Simulation summary

a near-interface hydrogen interstitial in a-SiO2/ML-MoS2 (monolayer MoS2, 0.4 Å from interface 2, O CN = 1 at q = +1, S CN = 1 at q = -1) was studied in TASK (remark: one site in one model; its depth differs with its charge; the same calculation in HSE06 missed its lab check), where its transition level above valence band of monolayer MoS2 (+1/0) equals 1.16 eV.